DFT results

Formula & Case & Theory & Remark & Result \\
\hline
a-InGaZnO4 at a low density of 5.53 g/cm³ & Ga atom (bonded to 4 O; 3.88 Å from the defect) at an O vacancy (charge 0; the missing O was bonded to 1 In and 2 Ga; nearest metals Ga at 1.5 Å, In at 1.7 Å, Ga at 2.5 Å, Zn at 3.3 Å and In at 3.4 Å) & DFT (r2SCAN) & not checked against measurements; a learned potential made the glass; with the core hole its sign may differ & initial-state Ga 1s binding-energy shift (relative to its element's mean in the defect-free film) -0.38 eV; initial-state Ga 1s binding-energy shift (relative to the same atom without the defect) -0.13 eV \\
a-SiO2 with an OH site density of 4.1 sites/nm² & reaction [C7H18NO2Si]* + Ru(tmm)(CO)3 → [C7H18NO2Si]Ru(tmm)(CO)2* + CO (Ru(tmm)(CO)3 = tricarbonyl(trimethylenemethane)ruthenium) at a full inhibitor layer of (3-aminopropyl)triethoxysilane (bound by APTES + H* → SiC7H18NO2* + C2H6O; 1.4 per nm²), less one molecule per cell,, simulation cell cross-section 1.45 nm² & HSE06-D3(BJ)//r2SCAN+rVV10 & not checked against measurements; one patch of a glass that a learned potential made; the slab has a lower form & reaction energy (from the separated reactants to the adsorbed products) 0.34 eV; reaction energy (from the separated reactants to the separated products) 0.62 eV \\